LDA on r2SCAN+rVV10 geometries gives a freestanding (101)-oriented tetragonal Hf$_{0.5}$Zr$_{0.5}$O$_{2}$ (P42/nmc) thin film with a thickness of 6 cation layers (hkl referred to a 3.6×3.6×5.2 Å cell, Hf/Zr alternating planes, clean surfaces, 2 Sm substituting Hf and 1 O vacancy per 45 Å², dopants in the topmost cation layer) (remark: not checked against measurements; the doped film is only metastable) a ΔE$_{sol}$ for host + bixbyite Sm$_{2}$O$_{3}$ → Sm-doped host + monoclinic HfO$_{2}$ of -1.063 eV per Sm and a dopant-induced shift in the vacuum-level step ΔE$_{vac}$ (dopant side minus far side) of -0.23 eV.